crystal, space group, functional, remark, result
BaRh3Cd2, P6/mmm, PET-OMAD-S (machine-learned potential), -, C44 51.58 GPa; Hill-averaged Poisson ratio 0.301; longitudinal sound speed in the polycrystalline material 4.316 km/s; aggregate shear-wave velocity VS 2.302 km/s; θD from elastic constants 282.7 K
SrPdCuAsSb, P4/nmm, PBEsol, -, C44 27.95 GPa; Hill-averaged Poisson ratio 0.351; longitudinal sound speed in the polycrystalline material 4.072 km/s; aggregate shear-wave velocity VS 1.953 km/s; θD from elastic constants 239.2 K
ScPtAgAl, F-43m, r2SCAN, -, C44 43.10 GPa; Hill-averaged Poisson ratio 0.391; longitudinal sound speed in the polycrystalline material 4.413 km/s; aggregate shear-wave velocity VS 1.870 km/s; θD from elastic constants 246.3 K
Mg₃Sc₂O₆, R3m, SevenNet-l3i5 (machine-learned potential), -, C44 55.43 GPa; Hill-averaged Poisson ratio 0.316; longitudinal sound speed in the polycrystalline material 8.160 km/s; aggregate shear-wave velocity VS 4.230 km/s; θD from elastic constants 607.8 K
MgSn₄Se₅, I4/m, MACE-MPA-0 (machine-learned potential), -, C44 8.88 GPa; Hill-averaged Poisson ratio 0.310
LuPdSn₂, P4/nmm, PET-OMat-S (machine-learned potential), -, C44 26.44 GPa; Hill-averaged Poisson ratio 0.325; longitudinal sound speed in the polycrystalline material 3.264 km/s; aggregate shear-wave velocity VS 1.662 km/s; θD from elastic constants 196.2 K
VPd₅As, P4/mmm, PBEsol, -, C44 79.23 GPa; Hill-averaged Poisson ratio 0.342; longitudinal sound speed in the polycrystalline material 5.127 km/s; aggregate shear-wave velocity VS 2.510 km/s; θD from elastic constants 339.6 K
Ti6GaN, R-3, MACE-MPA-0 (machine-learned potential), -, C44 38.53 GPa; Hill-averaged Poisson ratio 0.344; longitudinal sound speed in the polycrystalline material 5.947 km/s; aggregate shear-wave velocity VS 2.903 km/s; θD from elastic constants 391.5 K
V₃GaC₂, P6₃/mmc, PET-OMat-S (machine-learned potential), -, C44 151.7 GPa; Hill-averaged Poisson ratio 0.209; longitudinal sound speed in the polycrystalline material 7.543 km/s; aggregate shear-wave velocity VS 4.574 km/s; θD from elastic constants 675.2 K
CaCuAsF, P4/nmm, PET-MAD-S 1.6 (machine-learned potential), -, C44 42.66 GPa; Hill-averaged Poisson ratio 0.310; longitudinal sound speed in the polycrystalline material 4.759 km/s; aggregate shear-wave velocity VS 2.498 km/s; θD from elastic constants 327.6 K
NbAl₄, I4/m, PET-MAD-S 1.6 (machine-learned potential), doubtful: the cell is unstable against strain in DFT, C44 86.46 GPa; Hill-averaged Poisson ratio 0.260; longitudinal sound speed in the polycrystalline material 6.547 km/s; aggregate shear-wave velocity VS 3.730 km/s; θD from elastic constants 489.5 K
La₂MnRu₃As₄, P-4m2, SevenNet-0 (machine-learned potential), -, C44 18.38 GPa; Hill-averaged Poisson ratio 0.414; longitudinal sound speed in the polycrystalline material 3.984 km/s; aggregate shear-wave velocity VS 1.528 km/s; θD from elastic constants 193.1 K